Compound, Symmetry, Case, Theory, Remark, Result
Y₃Rh₂AgIn₃, No. 157, "neutral Rh-on-Y antisite defect (RhY), 27 atoms/cell", DFT-r2SCAN, -, average outward movement of the atoms coordinating the defect site -0.127 angstrom; largest host-atom relaxation distance 0.777 angstrom
Rb₂NaMnO₄, No. 11, "(010) surface, film 8.9 angstroms in thickness", DFT-PBEsol, -, theoretical bandgap 0.75 eV
Co₂PtCu₅, No. 65, "Zn incorporated on the Co sublattice (ZnCo) (next to 2 Co and 10 Cu), 1-in-8 replacement", DFT-HSE06, doubtful, net spin magnetic moment per cell 14.41 Bohr magnetons
Cs₂BaSrTe₂F₂, No. 99, -, DFT-PBEsol, doubtful, direction-averaged hole mass m_h (harmonic mean) 1.062 m_0
CaY₂Au₂CuIn₃, No. 38, "(110) surface, film 5.4 angstroms in thickness", DFT-r2SCAN, -, surface energy σ 1.15 J/m2
Au7Ag6, R-3m, "(10-11) surface, 9.3 Å film", DFT-HSE06, -, work function Φ 4.46 eV
Pd₂Au₂Al, No. 139, -, DFT-PBEsol, -, volume 15.3 Å3/atom
InAl₂PSb₂, No. 156, "neutral Al-on-Sb antisite defect (AlSb) (next to 1 Al and 3 In), 54-atom cell, chemical potentials of the pure elements", DFT-r2SCAN, -, E_f 1.39 eV
TaMo3Ge4Si4, Pm, -, OFR2, -, N(E) within ~0.4 eV of E_F 0.215 states/eV per atom
Ru₃PtGeSi₃, No. 99, -, SG4, -, theoretical bandgap 0.00 eV
Fr₂Pd₃Te₄, No. 69, -, r²SCAN+SOC, doubtful: it includes the strain energy of another functional's geometry, ΔH_f -0.74 eV atom⁻¹
Sn4GeS5Se5, -, sheet, r²SCAN+rVV10, doubtful, VBM depth below vacuum 6.62 eV
Fe₅GaAl₄, No. 123, "(110) surface, film 6.0 angstroms in thickness", DFT-HSE06, doubtful, work function Φ 4.66 eV
Hf₆CuZn₅, No. 71, "(001) surface, film 20.7 angstroms in thickness", r²SCAN+SOC, -, work function Φ 4.38 eV
Mn₃Ga₂Al, No. 65, -, DFT-r2SCAN, -, theoretical bandgap 0.00 eV
Mg2GaAl2InO8, Cm, -, DFT-PBEsol, -, volume 10.5 Å3/atom